DFT results

According to DFT (r2SCAN), hexagonal Laves phase ReBe2 has an interband part of Im ε(ω) at a photon energy of 3 eV of 20 and an interband part of Im ε(ω) at a photon energy of 5 eV of 13. At the DFT (r2SCAN) level, Sr2Zn3Ga4Al in P-4m2 shows an interband part of Im ε(ω) at a photon energy of 3 eV of 18 and an interband part of Im ε(ω) at a photon energy of 5 eV of 5.0. According to DFT (r2SCAN), Sc8Ge3SiTe4 in R-3m has an interband part of Im ε(ω) at a photon energy of 0.5 eV of 4.3, an interband part of Im ε(ω) at a photon energy of 0.75 eV of 8.6, an interband part of Im ε(ω) at a photon energy of 1 eV of 15, an interband part of Im ε(ω) at a photon energy of 1.25 eV of 19, an interband part of Im ε(ω) at a photon energy of 1.5 eV of 20 and an interband part of Im ε(ω) at a photon energy of 2 eV of 14. At the DFT (r2SCAN) level, Sr2In7 in P-3m1 shows an interband part of Im ε(ω) at a photon energy of 3 eV of 13 and an interband part of Im ε(ω) at a photon energy of 5 eV of 3.0. According to DFT (r2SCAN), Sc2Mg3Zn3 in Pm has an interband part of Im ε(ω) at a photon energy of 0.5 eV of 73, an interband part of Im ε(ω) at a photon energy of 0.75 eV of 44, an interband part of Im ε(ω) at a photon energy of 1 eV of 34, an interband part of Im ε(ω) at a photon energy of 1.25 eV of 28, an interband part of Im ε(ω) at a photon energy of 1.5 eV of 23 and an interband part of Im ε(ω) at a photon energy of 2 eV of 16. At the DFT (r2SCAN) level, La3TlC in Pm-3m shows an interband part of Im ε(ω) at a photon energy of 0.5 eV of 24, an interband part of Im ε(ω) at a photon energy of 0.75 eV of 24, an interband part of Im ε(ω) at a photon energy of 1 eV of 23, an interband part of Im ε(ω) at a photon energy of 1.25 eV of 27, an interband part of Im ε(ω) at a photon energy of 1.5 eV of 20 and an interband part of Im ε(ω) at a photon energy of 2 eV of 18. At the DFT (r2SCAN) level, MgHf2Ga2 in P4/mbm shows an interband part of Im ε(ω) at a photon energy of 3 eV of 14 and an interband part of Im ε(ω) at a photon energy of 5 eV of 9.8. At the DFT (r2SCAN) level, Y4Cu3Zn in Pmmm shows an interband part of Im ε(ω) at a photon energy of 3 eV of 7.5 and an interband part of Im ε(ω) at a photon energy of 5 eV of 7.4. According to DFT (r2SCAN), BaCuIn4 in Cmcm has an interband part of Im ε(ω) at a photon energy of 0.5 eV of 100, an interband part of Im ε(ω) at a photon energy of 0.75 eV of 70, an interband part of Im ε(ω) at a photon energy of 1 eV of 52, an interband part of Im ε(ω) at a photon energy of 1.25 eV of 48, an interband part of Im ε(ω) at a photon energy of 1.5 eV of 35 and an interband part of Im ε(ω) at a photon energy of 2 eV of 18. At the DFT (r2SCAN) level, Hf2MnPd in P4/mmm shows an interband part of Im ε(ω) at a photon energy of 3 eV of 19 and an interband part of Im ε(ω) at a photon energy of 5 eV of 11. At the DFT (r2SCAN) level, ScTaPt4 in C2/m shows an interband part of Im ε(ω) at a photon energy of 0.5 eV of 54, an interband part of Im ε(ω) at a photon energy of 0.75 eV of 43, an interband part of Im ε(ω) at a photon energy of 1 eV of 30, an interband part of Im ε(ω) at a photon energy of 1.25 eV of 20, an interband part of Im ε(ω) at a photon energy of 1.5 eV of 19 and an interband part of Im ε(ω) at a photon energy of 2 eV of 16. According to DFT (r2SCAN), Re2Al in I4/mmm has an interband part of Im ε(ω) at a photon energy of 3 eV of 30 and an interband part of Im ε(ω) at a photon energy of 5 eV of 15. At the DFT (r2SCAN) level, Zr3Be2B4 in C2/m shows an interband part of Im ε(ω) at a photon energy of 0.5 eV of 41, an interband part of Im ε(ω) at a photon energy of 0.75 eV of 30, an interband part of Im ε(ω) at a photon energy of 1 eV of 19, an interband part of Im ε(ω) at a photon energy of 1.25 eV of 15, an interband part of Im ε(ω) at a photon energy of 1.5 eV of 13 and an interband part of Im ε(ω) at a photon energy of 2 eV of 9.4. At the DFT (r2SCAN) level, La2Ag3Al in Fmmm shows an interband part of Im ε(ω) at a photon energy of 0.5 eV of 81, an interband part of Im ε(ω) at a photon energy of 0.75 eV of 44, an interband part of Im ε(ω) at a photon energy of 1 eV of 35, an interband part of Im ε(ω) at a photon energy of 1.25 eV of 25, an interband part of Im ε(ω) at a photon energy of 1.5 eV of 22 and an interband part of Im ε(ω) at a photon energy of 2 eV of 12. At the DFT (r2SCAN) level, LuThPd2 in Amm2 shows an interband part of Im ε(ω) at a photon energy of 0.5 eV of 79, an interband part of Im ε(ω) at a photon energy of 0.75 eV of 53, an interband part of Im ε(ω) at a photon energy of 1 eV of 33, an interband part of Im ε(ω) at a photon energy of 1.25 eV of 21, an interband part of Im ε(ω) at a photon energy of 1.5 eV of 17 and an interband part of Im ε(ω) at a photon energy of 2 eV of 13. According to DFT (r2SCAN), Ru3S8 in R-3 has an interband part of Im ε(ω) at a photon energy of 3 eV of 15 and an interband part of Im ε(ω) at a photon energy of 5 eV of 9.9. According to DFT (r2SCAN), Y3Cu4Zn4 in Immm has an interband part of Im ε(ω) at a photon energy of 0.5 eV of 111, an interband part of Im ε(ω) at a photon energy of 0.75 eV of 57, an interband part of Im ε(ω) at a photon energy of 1 eV of 33, an interband part of Im ε(ω) at a photon energy of 1.25 eV of 23, an interband part of Im ε(ω) at a photon energy of 1.5 eV of 14 and an interband part of Im ε(ω) at a photon energy of 2 eV of 7.3. According to DFT (r2SCAN), La2Cd3Sn3 in Pmmm has an interband part of Im ε(ω) at a photon energy of 0.5 eV of 106, an interband part of Im ε(ω) at a photon energy of 0.75 eV of 52, an interband part of Im ε(ω) at a photon energy of 1 eV of 34, an interband part of Im ε(ω) at a photon energy of 1.25 eV of 38, an interband part of Im ε(ω) at a photon energy of 1.5 eV of 31 and an interband part of Im ε(ω) at a photon energy of 2 eV of 17. At the DFT (r2SCAN) level, NiRuSi2 in P21 shows an interband part of Im ε(ω) at a photon energy of 0.5 eV of 18, an interband part of Im ε(ω) at a photon energy of 0.75 eV of 20, an interband part of Im ε(ω) at a photon energy of 1 eV of 23, an interband part of Im ε(ω) at a photon energy of 1.25 eV of 19, an interband part of Im ε(ω) at a photon energy of 1.5 eV of 14 and an interband part of Im ε(ω) at a photon energy of 2 eV of 14. At the DFT (r2SCAN) level, NiRh2Zn in P4/mmm shows an interband part of Im ε(ω) at a photon energy of 3 eV of 14 and an interband part of Im ε(ω) at a photon energy of 5 eV of 4.6. According to DFT (r2SCAN), Mg3PtSn in C2/m has an interband part of Im ε(ω) at a photon energy of 0.5 eV of 52, an interband part of Im ε(ω) at a photon energy of 0.75 eV of 41, an interband part of Im ε(ω) at a photon energy of 1 eV of 32, an interband part of Im ε(ω) at a photon energy of 1.25 eV of 26, an interband part of Im ε(ω) at a photon energy of 1.5 eV of 20 and an interband part of Im ε(ω) at a photon energy of 2 eV of 17. At the DFT (r2SCAN) level, Rh2MoGa in P4/mmm shows an interband part of Im ε(ω) at a photon energy of 0.5 eV of 32, an interband part of Im ε(ω) at a photon energy of 0.75 eV of 33, an interband part of Im ε(ω) at a photon energy of 1 eV of 36, an interband part of Im ε(ω) at a photon energy of 1.25 eV of 36, an interband part of Im ε(ω) at a photon energy of 1.5 eV of 41 and an interband part of Im ε(ω) at a photon energy of 2 eV of 34. According to DFT (r2SCAN), Zr3GaO in Cmcm has an interband part of Im ε(ω) at a photon energy of 0.5 eV of 57, an interband part of Im ε(ω) at a photon energy of 0.75 eV of 36, an interband part of Im ε(ω) at a photon energy of 1 eV of 29, an interband part of Im ε(ω) at a photon energy of 1.25 eV of 22, an interband part of Im ε(ω) at a photon energy of 1.5 eV of 18 and an interband part of Im ε(ω) at a photon energy of 2 eV of 17. According to DFT (r2SCAN), MgPd3Au2 in Cmmm has an interband part of Im ε(ω) at a photon energy of 3 eV of 12 and an interband part of Im ε(ω) at a photon energy of 5 eV of 5.3. At the DFT (r2SCAN) level, Ca2Cu3Ge2 in C2/m shows an interband part of Im ε(ω) at a photon energy of 3 eV of 8.2 and an interband part of Im ε(ω) at a photon energy of 5 eV of 6.5. At the DFT (r2SCAN) level, Rh2InSn in I4/mmm shows an interband part of Im ε(ω) at a photon energy of 3 eV of 9.4 and an interband part of Im ε(ω) at a photon energy of 5 eV of 11. According to DFT (r2SCAN), Ta3Nb4Mo in P4/mmm has an interband part of Im ε(ω) at a photon energy of 3 eV of 18 and an interband part of Im ε(ω) at a photon energy of 5 eV of 23. At the DFT (r2SCAN) level, Mg3Pd4Ga4 in Immm shows an interband part of Im ε(ω) at a photon energy of 3 eV of 8.4 and an interband part of Im ε(ω) at a photon energy of 5 eV of 5.3. At the DFT (r2SCAN) level, palladium monosilicide in P4/nmm shows an interband part of Im ε(ω) at a photon energy of 0.5 eV of 15, an interband part of Im ε(ω) at a photon energy of 0.75 eV of 16, an interband part of Im ε(ω) at a photon energy of 1 eV of 21, an interband part of Im ε(ω) at a photon energy of 1.25 eV of 22, an interband part of Im ε(ω) at a photon energy of 1.5 eV of 20 and an interband part of Im ε(ω) at a photon energy of 2 eV of 16. At the DFT (r2SCAN) level, Ru2VGe in Fm-3m shows an interband part of Im ε(ω) at a photon energy of 3 eV of 37 and an interband part of Im ε(ω) at a photon energy of 5 eV of 11. At the DFT (r2SCAN) level, Nb3Mo3SnSi in R3 shows an interband part of Im ε(ω) at a photon energy of 3 eV of 24 and an interband part of Im ε(ω) at a photon energy of 5 eV of 11. At the DFT (r2SCAN) level, Ba4Au2In in Cmmm shows an interband part of Im ε(ω) at a photon energy of 0.5 eV of 35, an interband part of Im ε(ω) at a photon energy of 0.75 eV of 29, an interband part of Im ε(ω) at a photon energy of 1 eV of 25, an interband part of Im ε(ω) at a photon energy of 1.25 eV of 21, an interband part of Im ε(ω) at a photon energy of 1.5 eV of 15 and an interband part of Im ε(ω) at a photon energy of 2 eV of 6.2.